{"formula": "TiWHf2O8", "sg": "C2/m, No. 12", "xc": "GGA-PBE", "atomic volume [Å^3/atom]": 12.0}
{"formula": "VMoNb2O8", "sg": "Pm, No. 6", "case": "uniaxially strained by +2% along [100], zero transverse strain", "xc": "GGA-PBEsol", "average nearest-neighbor distance [Å]": 1.981, "minimum first-shell coordination distance d_min of Nb [Å]": 1.955, "d_max from Nb to its first coordination shell [Å]": 2.102}